Simulation summary

Q: What does ωB97X-D3(BJ) give for the pre-reaction complex of the gas-phase reaction HfCl₄ + Si(NH₂)₄ → Hf(NH₂)Cl₃ + SiCl(NH₂)₃ (singlet; second reactant: a molecular model of an amino group; surface modeled: silicon nitride)?
A: The Hf-Cl distance (bond that the reaction breaks) is 2.43 Å, the Hf-Cl Mayer bond order (bond that the reaction breaks) is 0.90, the Si-N distance (bond that the reaction breaks) is 1.77 Å, the Si-N Mayer bond order (bond that the reaction breaks) is 0.99, the Hf-N distance (bond that the reaction forms) is 2.36 Å and the Hf-N Mayer bond order (bond that the reaction forms) is 0.43.